Relaxed structures from a DFT study of these cases:
- a Si vacancy with N in place of C beside it near the interface of nitrided SiO2 on the polar faces of 4H-SiC
- a Si vacancy near the interface of nitrided SiO2 on the polar faces of 4H-SiC

They can include metastable forms and reference structures, such as a clean host or a free molecule. Learned potentials proposed many of the starting structures, and made any amorphous part.

A periodic cell (C82H3N14O62Si121, charge +2, net moment 1 μB), relaxed in r2SCAN:
282
Lattice="11.0972 0 0 -0.4268 11.089 0 -0.4669 -0.38 26.8402" pbc="T T T"
C 7.981 0.706 0.535
C 2.017 2.06 0.713
C 6.322 6.514 0.743
C 3.266 7.268 0.658
C 0.217 7.93 0.659
C 10.12 2.942 0.79
N 4.998 1.38 0.919
C 1.204 5.05 0.858
N 8.376 8.788 0.889
N 5.399 9.575 0.863
N 2.446 10.259 0.94
N 10.537 10.972 0.898
N 7.084 3.611 0.965
N 4.181 4.279 0.971
N 9.236 5.827 1.004
Si 7.101 10.02 1.24
Si 9.716 1.143 1.296
Si 6.675 1.904 1.338
Si 5.025 7.876 1.279
Si 1.991 8.582 1.333
Si 10.04 9.303 1.29
Si 1.569 0.335 1.353
Si 3.746 2.584 1.355
Si 0.752 3.325 1.42
Si 8.765 4.133 1.421
Si 5.828 4.771 1.43
Si 2.931 5.495 1.421
Si 8.045 7.082 1.404
Si 4.136 10.771 1.356
Si -0.169 6.236 1.459
C 1.572 0.377 3.246
C 9.679 1.132 3.208
C 6.705 1.857 3.233
C 4.981 7.772 3.186
C 1.991 8.493 3.217
C 10.124 9.233 3.205
C 7.123 10.028 3.176
C 4.136 10.736 3.246
C 3.706 2.589 3.255
C 0.737 3.331 3.29
C 8.822 4.087 3.292
C 5.846 4.828 3.296
C 2.874 5.561 3.287
C -0.128 6.286 3.308
C 7.968 7.056 3.277
Si 8.827 10.491 3.838
Si 6.272 0.145 3.87
Si 3.278 0.871 3.889
Si 0.292 1.604 3.88
Si 8.399 2.353 3.883
Si 5.42 3.088 3.89
Si 2.446 3.826 3.905
Si 10.536 4.558 3.913
Si 7.547 5.325 3.917
Si 4.573 6.06 3.899
Si 1.582 6.78 3.898
Si 9.683 7.535 3.902
Si 6.693 8.302 3.856
Si 3.707 9.014 3.862
Si 0.714 9.746 3.87
C 8.829 10.476 5.748
C 6.273 0.138 5.772
C 3.279 0.869 5.788
C 0.294 1.602 5.777
C 8.408 2.348 5.779
C 5.43 3.092 5.778
C 2.442 3.832 5.788
C 10.538 4.569 5.791
C 7.549 5.322 5.798
C 4.572 6.062 5.788
C 1.579 6.785 5.787
C 9.679 7.534 5.789
C 6.685 8.281 5.765
C 3.704 9.003 5.766
C 0.719 9.732 5.771
Si 1.571 0.365 6.403
Si 9.683 1.106 6.39
Si 6.703 1.858 6.41
Si 3.729 2.599 6.393
Si 0.727 3.337 6.388
Si 8.826 4.081 6.401
Si 5.845 4.821 6.416
Si 2.869 5.558 6.41
Si -0.135 6.299 6.404
Si 7.969 7.045 6.413
Si 4.986 7.781 6.413
Si 2.001 8.504 6.407
Si 10.107 9.254 6.407
Si 7.12 9.995 6.401
Si 4.14 10.73 6.399
C 1.559 0.355 8.322
C 9.683 1.1 8.273
C 6.7 1.863 8.303
C 3.74 2.603 8.267
C 0.721 3.342 8.263
C 8.821 4.087 8.276
C 5.839 4.821 8.308
C 2.868 5.558 8.295
C -0.142 6.308 8.285
C 7.97 7.043 8.307
C 4.982 7.779 8.309
C 1.995 8.501 8.299
C 10.109 9.258 8.305
C 7.119 9.994 8.298
C 4.143 10.732 8.293
Si 2.034 2.094 8.843
Si 7.976 0.628 8.936
Si 4.994 1.368 8.936
Si 10.09 2.834 8.855
Si 7.125 3.593 8.934
Si 4.139 4.323 8.948
Si 1.155 5.091 8.89
Si 9.259 5.803 8.93
Si 6.262 6.545 8.944
Si 0.284 8.021 8.941
Si 8.399 8.767 8.942
Si 5.412 9.495 8.945
Si 2.443 10.219 8.927
Si -0.156 -0.12 8.966
Si 3.28 7.277 8.953
C 2.114 2.303 10.643
C 10.09 2.812 10.708
N 10.347 10.931 10.737
C 7.977 0.641 10.834
C 4.994 1.378 10.841
C 7.134 3.602 10.83
C 1.143 5.127 10.761
C 9.26 5.8 10.832
C 6.26 6.55 10.841
C 0.257 8.049 10.849
C 8.397 8.774 10.837
C 2.595 10.069 10.784
C 4.142 4.338 10.863
C 3.268 7.273 10.864
C 5.404 9.488 10.853
Si 0.706 3.345 11.172
Si 9.723 1.113 11.416
Si 8.862 4.057 11.441
Si 7.975 7.048 11.448
Si 6.701 1.882 11.458
Si 3.711 2.594 11.515
Si 5.863 4.827 11.493
Si 2.823 5.537 11.512
Si -0.148 6.298 11.502
Si 4.972 7.758 11.513
Si 1.945 8.494 11.53
Si 10.101 9.326 11.461
Si 7.116 10.013 11.474
Si 4.143 10.767 11.522
C 0.749 3.298 12.898
C 9.744 1.155 13.305
C 6.689 1.888 13.323
C 7.992 7.061 13.307
C 3.685 2.607 13.42
C 8.903 4.049 13.353
C 5.901 4.836 13.397
C 2.817 5.508 13.437
C -0.136 6.258 13.442
C 4.959 7.73 13.427
C 1.954 8.498 13.398
C 10.122 9.333 13.371
C 7.109 10.014 13.357
C 4.125 10.73 13.403
Si 8.422 2.352 13.919
Si 2.211 3.743 13.921
Si -0.381 4.389 13.908
Si 7.66 5.331 13.934
Si 6.268 0.171 13.987
C 1.57 0.441 13.999
Si 0.341 1.837 13.967
Si 5.44 3.136 14.024
Si 9.67 7.592 13.964
Si 6.694 8.266 13.989
Si 3.674 8.987 13.963
Si 8.813 10.555 13.953
Si 3.355 0.906 14.144
Si 4.549 5.967 14.072
Si 1.555 6.73 14.109
Si 0.703 9.73 14.155
C 0.711 3.352 15.214
O 7.945 5.445 15.544
H 6.704 8.258 15.469
O 8.455 2.183 15.554
O 3.472 8.931 15.581
O 8.607 10.735 15.588
N 6.364 0.424 15.722
O 3.735 1 15.739
O 4.55 5.682 15.705
N 9.498 7.773 15.674
N 5.442 3.13 15.776
N 1.628 6.766 15.88
N 0.727 9.369 15.879
Si 7.99 0.757 16.218
H 0.689 3.341 16.303
Si 2.137 8.398 16.341
Si 5.159 1.5 16.365
Si 8.984 6.309 16.439
O 10.352 5.426 16.691
Si 10.455 8.746 16.75
Si 5.029 4.514 16.758
Si 0.603 6.224 17.201
O 6.13 5.196 17.735
O 7.98 0.886 17.792
O 3.923 3.932 17.83
O 8.241 6.768 17.765
O 0.01 7.644 17.756
O 2.613 8.35 17.856
O 9.735 9.666 17.864
O 5.026 1.574 17.977
Si 6.889 6.369 18.547
O 1.159 5.623 18.619
O 5.981 7.702 18.686
O 0.313 0.625 18.813
Si 4.031 2.607 18.78
O 2.569 1.948 18.947
Si 10.022 10.47 19.238
Si 7.648 0.407 19.298
O 6.058 10.358 19.328
Si 2.495 8.824 19.385
O 2.091 10.386 19.358
Si 1.756 0.713 19.556
Si 5.564 8.855 19.747
O 9.031 -0.205 19.828
O 7.444 5.834 19.958
Si 0.694 6.356 20.038
O 3.976 8.777 20.015
O 10.155 6.22 20.137
O 1.457 7.808 20.119
O 7.414 1.755 20.153
O 4.616 2.869 20.252
O -0.363 9.794 20.567
Si 8.814 5.534 20.769
O 8.933 3.908 20.884
O 6.265 8.455 21.142
O 1.45 0.845 21.158
Si 7.928 2.723 21.359
O 1.206 5.615 21.395
Si 5.134 2.637 21.76
Si 0.226 10.669 21.824
O 6.558 3.39 21.938
O 5.419 1.081 22.147
O 8.587 6.155 22.239
O 7.597 10.444 22.177
O 8.668 1.85 22.512
Si 6.611 9.218 22.505
O 10.545 0.054 22.769
O 3.999 3.135 22.786
O 1.269 9.898 22.802
Si 8.991 0.34 23
Si 1.308 5.77 22.99
O 5.297 9.808 23.234
O 2.365 6.916 23.432
Si 5.273 0.238 23.519
Si 7.735 6.635 23.499
O 7.33 8.182 23.476
O 1.834 4.377 23.589
O 6.406 5.72 23.677
O -0.079 6.142 23.732
O 3.719 0.223 23.891
Si 3.193 3.666 24.062
Si 2.03 10.36 24.158
O 8.651 0.029 24.578
O 4.586 7.324 24.738
O 6.143 0.863 24.763
O 4.201 4.692 24.816
Si 5.302 5.867 24.829
O 8.647 6.562 24.822
Si 2.991 7.537 24.768
O 2.548 9.055 24.95
O 1.497 0.13 25.13
O 2.657 2.535 25.093
Si 10.13 6.051 25.07
O -0.055 2.17 25.204
O 8.256 2.385 25.348
Si 7.602 0.873 25.488
O 9.982 4.481 25.464
Si 1.42 1.655 25.67
Si 9.727 2.916 25.805
O 2.517 6.698 26.12
O -0.269 7.166 26.112
O 6.141 5.879 26.215
H 0.781 4.668 26.607

A periodic cell (C82H3N14O62Si121, charge +3), relaxed in r2SCAN:
282
Lattice="11.0972 0 0 -0.4268 11.089 0 -0.4669 -0.38 26.8402" pbc="T T T"
C 7.977 0.715 0.54
C 2.013 2.069 0.719
C 6.32 6.523 0.748
C 3.263 7.278 0.665
C 0.212 7.939 0.665
C 10.117 2.952 0.797
N 4.994 1.39 0.928
C 1.2 5.059 0.867
N 8.371 8.797 0.899
N 5.394 9.584 0.87
N 2.44 10.268 0.948
N 10.532 10.982 0.909
N 7.081 3.621 0.976
N 4.177 4.289 0.981
N 9.233 5.835 1.014
Si 7.095 10.031 1.24
Si 9.712 1.154 1.3
Si 6.671 1.913 1.34
Si 5.02 7.883 1.278
Si 1.986 8.59 1.336
Si 10.035 9.312 1.294
Si 1.565 0.345 1.357
Si 3.741 2.594 1.359
Si 0.749 3.334 1.426
Si 8.763 4.142 1.427
Si 5.824 4.78 1.435
Si 2.927 5.506 1.427
Si 8.041 7.089 1.408
Si 4.13 10.78 1.358
Si -0.172 6.244 1.464
C 9.676 1.142 3.217
C 6.699 1.867 3.242
C 4.976 7.78 3.19
C 1.986 8.502 3.226
C 10.12 9.242 3.217
C 7.119 10.037 3.182
C 1.567 0.388 3.255
C 3.699 2.599 3.264
C 0.732 3.34 3.301
C 8.819 4.096 3.301
C 5.842 4.836 3.307
C 2.868 5.569 3.297
C -0.132 6.293 3.318
C 7.965 7.064 3.284
C 4.13 10.746 3.252
Si 8.822 10.503 3.84
Si 6.265 0.154 3.869
Si 3.272 0.881 3.893
Si 0.288 1.614 3.888
Si 8.394 2.364 3.887
Si 5.411 3.097 3.895
Si 2.44 3.835 3.914
Si 10.533 4.566 3.922
Si 7.544 5.332 3.922
Si 4.567 6.069 3.903
Si 1.578 6.789 3.904
Si 9.679 7.542 3.906
Si 6.688 8.309 3.853
Si 3.703 9.024 3.861
Si 0.71 9.76 3.874
C 6.266 0.146 5.775
C 3.272 0.88 5.799
C 0.29 1.614 5.793
C 8.401 2.357 5.788
C 5.416 3.099 5.791
C 2.434 3.841 5.806
C 10.536 4.576 5.809
C 7.546 5.326 5.809
C 4.563 6.069 5.798
C 1.574 6.796 5.799
C 9.677 7.54 5.798
C 6.681 8.287 5.765
C 3.7 9.014 5.768
C 0.716 9.749 5.784
C 8.825 10.489 5.756
Si 1.569 0.384 6.414
Si 9.678 1.122 6.397
Si 6.693 1.868 6.405
Si 3.714 2.606 6.409
Si 0.725 3.344 6.407
Si 8.825 4.087 6.411
Si 5.838 4.828 6.415
Si 2.859 5.568 6.419
Si -0.136 6.306 6.413
Si 7.964 7.052 6.41
Si 4.982 7.79 6.406
Si 1.998 8.519 6.403
Si 10.101 9.263 6.402
Si 7.113 10.002 6.392
Si 4.134 10.739 6.396
C 9.677 1.121 8.294
C 6.689 1.874 8.301
C 3.72 2.608 8.3
C 0.719 3.351 8.296
C 8.825 4.089 8.299
C 5.835 4.827 8.311
C 2.856 5.566 8.316
C -0.139 6.312 8.305
C 7.965 7.05 8.307
C 4.979 7.787 8.303
C 1.993 8.518 8.299
C 10.102 9.264 8.299
C 7.112 9.998 8.292
C 4.139 10.743 8.296
C 1.555 0.377 8.353
Si 7.957 0.634 8.911
Si 4.987 1.377 8.934
Si 2.017 2.123 8.919
Si 10.105 2.853 8.89
Si 7.12 3.599 8.928
Si 4.135 4.332 8.945
Si 1.145 5.085 8.92
Si 9.252 5.815 8.925
Si 6.256 6.553 8.935
Si 3.276 7.294 8.936
Si 0.283 8.038 8.925
Si 8.392 8.774 8.93
Si 5.404 9.503 8.933
Si 2.44 10.235 8.928
Si 10.931 -0.116 8.954
N 10.309 10.925 10.715
C 7.934 0.638 10.804
C 4.989 1.385 10.846
C 2.074 2.31 10.758
C 10.113 2.823 10.781
C 7.133 3.605 10.83
C 1.136 5.11 10.828
C 9.256 5.811 10.831
C 6.253 6.553 10.836
C 3.268 7.298 10.842
C 0.259 8.072 10.832
C 8.386 8.774 10.83
C 5.392 9.491 10.844
C 2.598 10.089 10.79
C 4.141 4.344 10.86
Si 9.658 1.083 11.333
Si 6.696 1.887 11.449
Si 0.703 3.369 11.364
Si 8.85 4.073 11.428
Si 7.965 7.053 11.438
Si 10.089 9.324 11.444
Si 3.726 2.594 11.512
Si 5.868 4.832 11.483
Si 2.848 5.571 11.473
Si -0.156 6.339 11.466
Si 4.972 7.765 11.498
Si 1.945 8.507 11.525
Si 7.102 10.006 11.458
Si 4.147 10.775 11.526
C 9.699 1.076 13.216
C 0.741 3.199 13.223
C 6.722 1.885 13.319
C 7.989 7.063 13.301
C 7.1 9.999 13.343
C 3.74 2.603 13.427
C 8.893 4.059 13.356
C 5.91 4.837 13.391
C 2.857 5.557 13.372
C -0.131 6.321 13.387
C 4.966 7.734 13.417
C 1.971 8.475 13.389
C 10.129 9.325 13.359
C 4.146 10.729 13.404
Si 0.363 1.426 13.486
C 1.642 0.341 13.875
Si 8.452 2.338 13.907
Si 2.433 3.84 13.864
Si 10.596 4.586 13.876
Si 7.641 5.349 13.937
Si 8.794 10.498 13.936
Si 6.283 0.166 13.988
Si 5.492 3.136 14.037
Si 9.654 7.616 13.956
Si 6.689 8.265 13.985
Si 3.684 8.986 13.96
Si 3.361 0.885 14.137
Si 4.579 5.986 14.06
Si 1.574 6.736 14.099
Si 0.727 9.691 14.149
C 0.838 3.738 14.818
O 8.528 2.157 15.531
O 7.945 5.446 15.54
H 6.701 8.258 15.464
H 0.611 2.961 15.551
O 3.48 8.922 15.575
O 8.615 10.72 15.562
N 6.387 0.432 15.716
O 3.75 1.007 15.726
O 4.536 5.66 15.681
N 9.496 7.769 15.664
N 5.476 3.13 15.78
N 1.641 6.744 15.861
N 0.738 9.336 15.868
Si 8.015 0.747 16.215
Si 2.15 8.378 16.339
Si 5.174 1.498 16.367
Si 8.989 6.308 16.44
O 10.364 5.406 16.635
Si -0.632 8.736 16.747
Si 5.038 4.514 16.761
Si 0.611 6.2 17.191
O 6.131 5.219 17.72
O 0.003 7.612 17.736
O 8.005 0.888 17.783
O 3.929 3.92 17.816
O 8.258 6.756 17.769
O 2.62 8.307 17.849
O 9.755 9.66 17.856
O 5.038 1.572 17.973
O 1.151 5.601 18.61
Si 6.895 6.379 18.552
O 5.997 7.717 18.674
O 0.306 0.626 18.812
Si 4.032 2.598 18.779
O 2.574 1.93 18.919
Si 10.027 10.462 19.24
Si 7.653 0.406 19.293
O 2.079 10.367 19.311
O 6.051 10.37 19.305
Si 2.496 8.81 19.374
Si 1.759 0.699 19.541
Si 5.567 8.866 19.739
O 9.026 -0.233 19.814
O 7.442 5.837 19.959
Si 0.692 6.342 20.038
O 3.978 8.779 20
O 7.426 1.755 20.142
O 10.152 6.214 20.126
O 1.454 7.794 20.101
O 4.607 2.864 20.249
O -0.356 9.791 20.567
Si 8.813 5.532 20.773
O 8.931 3.908 20.876
O 1.476 0.828 21.144
O 6.271 8.472 21.13
Si 7.926 2.725 21.356
O 1.202 5.614 21.398
Si 5.129 2.639 21.762
Si 0.233 10.67 21.825
O 6.554 3.395 21.922
O 5.418 1.085 22.146
O 8.587 6.153 22.24
O 7.604 10.451 22.177
O 8.662 1.858 22.514
Si 6.616 9.226 22.501
O 10.55 0.074 22.755
O 3.997 3.14 22.787
O 1.267 9.898 22.81
Si 8.996 0.349 23.001
Si 1.307 5.773 22.996
O 5.299 9.812 23.229
O 2.365 6.919 23.436
Si 5.273 0.24 23.519
Si 7.734 6.636 23.499
O 7.331 8.184 23.466
O 1.832 4.38 23.593
O 6.404 5.724 23.681
O -0.08 6.148 23.736
O 3.719 0.224 23.892
Si 3.192 3.67 24.066
Si 2.03 10.363 24.166
O 8.658 0.039 24.579
O 4.584 7.328 24.748
O 6.144 0.864 24.762
O 4.2 4.695 24.821
Si 5.3 5.87 24.834
O 8.644 6.569 24.824
Si 2.989 7.539 24.775
O 2.547 9.058 24.958
O 1.497 0.136 25.137
O 2.658 2.54 25.098
Si 10.128 6.06 25.074
O -0.058 2.177 25.211
O 8.254 2.394 25.354
Si 7.603 0.881 25.486
O 9.981 4.491 25.474
Si 1.418 1.661 25.673
Si 9.726 2.926 25.809
O 2.51 6.702 26.126
O -0.276 7.175 26.119
O 6.14 5.88 26.222
H 0.778 4.676 26.617

A periodic cell (C82H3N14O62Si121, charge +3), relaxed in r2SCAN:
282
Lattice="11.0972 0 0 -0.4268 11.089 0 -0.4669 -0.38 26.8402" pbc="T T T"
C 7.973 0.706 0.533
C 2.009 2.059 0.71
C 6.317 6.513 0.741
C 3.259 7.269 0.655
C 0.211 7.928 0.656
C 10.113 2.942 0.787
N 4.99 1.379 0.92
C 1.196 5.05 0.858
N 8.369 8.788 0.888
N 5.391 9.575 0.863
N 2.438 10.258 0.941
N 10.529 10.972 0.898
N 7.076 3.61 0.966
N 4.173 4.279 0.972
N 9.228 5.826 1.006
Si 7.093 10.021 1.232
Si 1.561 0.335 1.346
Si 9.707 1.143 1.289
Si 6.667 1.902 1.332
Si 3.737 2.583 1.349
Si 5.018 7.875 1.271
Si 1.984 8.581 1.328
Si 10.032 9.303 1.285
Si 4.128 10.77 1.35
Si 0.745 3.324 1.414
Si 8.758 4.132 1.415
Si 5.819 4.77 1.425
Si 2.923 5.496 1.417
Si 8.038 7.082 1.4
Si -0.177 6.234 1.455
C 1.565 0.375 3.245
C 9.672 1.129 3.205
C 6.697 1.854 3.234
C 4.974 7.768 3.184
C 1.983 8.489 3.215
C 10.118 9.229 3.203
C 7.115 10.025 3.174
C 4.129 10.733 3.245
C 3.699 2.587 3.255
C 0.73 3.329 3.289
C 8.815 4.084 3.29
C 5.839 4.825 3.296
C 2.866 5.559 3.287
C -0.136 6.283 3.308
C 7.96 7.053 3.276
Si 8.818 10.491 3.834
Si 6.263 0.144 3.868
Si 3.269 0.87 3.887
Si 0.283 1.603 3.877
Si 8.39 2.353 3.88
Si 5.409 3.088 3.888
Si 2.437 3.825 3.903
Si 10.528 4.556 3.911
Si 7.538 5.323 3.914
Si 4.564 6.059 3.897
Si 1.574 6.778 3.898
Si 9.674 7.532 3.901
Si 6.685 8.3 3.854
Si 3.7 9.014 3.861
Si 0.705 9.746 3.869
C 8.823 10.47 5.745
C 6.266 0.133 5.772
C 3.271 0.864 5.789
C 0.287 1.597 5.776
C 8.4 2.343 5.777
C 5.423 3.087 5.781
C 2.436 3.826 5.79
C 10.534 4.562 5.793
C 7.543 5.316 5.797
C 4.565 6.057 5.79
C 1.574 6.781 5.791
C 9.674 7.527 5.789
C 6.678 8.275 5.764
C 3.698 8.999 5.766
C 0.713 9.726 5.769
Si 1.563 0.357 6.399
Si 9.676 1.099 6.387
Si 6.696 1.852 6.411
Si 3.719 2.592 6.394
Si 0.722 3.329 6.388
Si 8.821 4.075 6.4
Si 5.84 4.815 6.418
Si 2.863 5.553 6.412
Si -0.139 6.291 6.406
Si 7.964 7.037 6.413
Si 4.982 7.774 6.415
Si 1.996 8.5 6.411
Si 10.101 9.244 6.406
Si 7.113 9.987 6.4
Si 4.133 10.724 6.402
C 1.55 0.346 8.315
C 9.675 1.094 8.269
C 6.695 1.859 8.303
C 3.737 2.598 8.275
C 0.72 3.33 8.27
C 8.818 4.082 8.276
C 5.835 4.816 8.31
C 2.864 5.552 8.301
C -0.142 6.299 8.291
C 7.965 7.036 8.307
C 4.977 7.774 8.31
C 1.992 8.5 8.307
C 10.104 9.248 8.302
C 7.112 9.988 8.297
C 4.137 10.729 8.297
Si 2.027 2.075 8.845
Si 7.968 0.62 8.934
Si 4.992 1.361 8.942
Si 10.084 2.826 8.851
Si 7.122 3.587 8.936
Si 1.152 5.078 8.893
Si 9.256 5.798 8.931
Si 6.259 6.539 8.946
Si 0.281 8.015 8.942
Si 8.392 8.759 8.94
Si 5.405 9.489 8.948
Si 2.434 10.222 8.938
Si 4.135 4.319 8.952
Si 3.275 7.274 8.956
Si 10.503 10.959 8.96
C 2.13 2.268 10.652
C 10.094 2.797 10.706
N 10.33 10.919 10.725
C 7.971 0.634 10.831
C 5.002 1.376 10.845
C 7.139 3.597 10.831
C 1.149 5.107 10.779
C 9.263 5.795 10.833
C 6.258 6.544 10.842
C 8.391 8.767 10.834
C 2.575 10.104 10.8
C 4.143 4.332 10.865
C 3.265 7.274 10.866
C 0.258 8.043 10.851
C 5.397 9.485 10.854
Si 0.712 3.302 11.166
Si 9.713 1.097 11.402
Si 8.867 4.054 11.44
Si 7.974 7.042 11.446
Si 6.706 1.879 11.459
Si 3.727 2.585 11.515
Si 5.87 4.824 11.496
Si 2.834 5.538 11.514
Si -0.146 6.292 11.505
Si 4.972 7.755 11.514
Si 1.947 8.505 11.526
Si 10.095 9.316 11.451
Si 7.112 10.007 11.473
Si 4.14 10.77 11.523
C 0.767 3.316 12.906
C 9.74 1.148 13.291
C 6.695 1.888 13.325
C 7.996 7.061 13.305
C 3.697 2.612 13.421
C 8.913 4.046 13.354
C 5.909 4.837 13.4
C 2.828 5.516 13.439
C -0.129 6.259 13.448
C 4.963 7.731 13.428
C 1.962 8.501 13.392
C 10.123 9.334 13.361
C 7.109 10.011 13.356
C 4.129 10.734 13.403
Si 0.324 1.802 13.925
Si 8.424 2.35 13.92
Si 2.241 3.757 13.916
Si -0.384 4.403 13.914
Si 7.668 5.333 13.936
Si 6.273 0.172 13.993
C 1.574 0.451 13.988
Si 5.453 3.139 14.032
Si 9.671 7.595 13.962
Si 6.698 8.265 13.992
Si 3.683 8.993 13.961
Si 8.81 10.549 13.951
Si 3.374 0.914 14.146
Si 4.559 5.971 14.079
Si 1.565 6.741 14.11
Si 0.704 9.719 14.128
C 0.735 3.379 15.194
O 7.964 5.445 15.542
H 6.71 8.255 15.472
O 8.47 2.178 15.552
O 3.481 8.952 15.578
O 8.611 10.735 15.583
N 6.369 0.427 15.725
O 3.738 1.005 15.741
O 4.552 5.682 15.707
N 9.502 7.783 15.669
N 5.45 3.132 15.78
N 1.637 6.796 15.878
N 0.727 9.387 15.856
Si 7.996 0.757 16.225
H 0.714 3.254 16.277
Si 2.151 8.423 16.344
Si 5.165 1.504 16.375
Si 8.998 6.314 16.439
O 10.379 5.437 16.668
Si 10.447 8.767 16.747
Si 5.04 4.519 16.767
Si 0.615 6.245 17.206
O 6.147 5.205 17.728
O 0.014 7.666 17.745
O 7.984 0.892 17.795
O 3.933 3.938 17.834
O 8.263 6.764 17.767
O 2.606 8.389 17.858
O 9.737 9.69 17.857
O 5.028 1.578 17.983
O 1.167 5.643 18.618
Si 6.905 6.373 18.55
O 6.006 7.712 18.679
O 0.338 0.625 18.804
Si 4.04 2.617 18.793
O 2.578 1.962 18.962
Si 10.035 10.484 19.239
Si 7.657 0.418 19.308
O 6.073 10.363 19.334
Si 2.508 8.839 19.401
O 2.119 10.404 19.394
Si 1.768 0.726 19.573
Si 5.582 8.857 19.748
O 9.048 -0.183 19.83
O 7.456 5.834 19.958
Si 0.703 6.366 20.047
O 3.994 8.768 20.009
O 10.164 6.228 20.137
O 1.465 7.817 20.119
O 7.422 1.769 20.156
O 4.635 2.886 20.256
O -0.353 9.799 20.561
Si 8.824 5.541 20.776
O 8.945 3.917 20.896
O 6.28 8.451 21.142
O 1.438 0.859 21.169
Si 7.939 2.731 21.369
O 1.216 5.62 21.397
Si 5.144 2.646 21.768
Si 0.226 10.67 21.828
O 6.57 3.395 21.951
O 5.42 1.087 22.145
O 8.59 6.172 22.24
O 7.593 10.452 22.174
O 8.68 1.853 22.516
Si 6.613 9.222 22.505
O 10.544 0.039 22.776
O 4.005 3.141 22.79
O 1.275 9.897 22.799
Si 8.993 0.339 23.001
Si 1.314 5.772 22.993
O 5.292 9.809 23.225
O 2.37 6.919 23.434
Si 5.27 0.239 23.513
Si 7.734 6.645 23.499
O 7.331 8.194 23.485
O 1.836 4.379 23.594
O 6.404 5.731 23.676
O -0.076 6.144 23.73
O 3.717 0.226 23.889
Si 3.196 3.668 24.065
Si 2.031 10.361 24.157
O 8.649 0.03 24.579
O 6.137 0.862 24.762
O 4.202 4.694 24.823
Si 5.302 5.87 24.829
O 8.645 6.565 24.825
O 4.586 7.328 24.756
Si 2.991 7.541 24.77
O 2.548 9.059 24.955
O 1.495 0.13 25.13
O 2.657 2.538 25.097
Si 10.128 6.052 25.064
O -0.06 2.171 25.203
O 8.249 2.388 25.349
Si 7.596 0.875 25.481
O 9.979 4.483 25.467
Si 1.417 1.656 25.663
Si 9.722 2.918 25.798
O 2.506 6.698 26.119
O -0.273 7.167 26.112
O 6.143 5.875 26.217
H 0.775 4.668 26.607
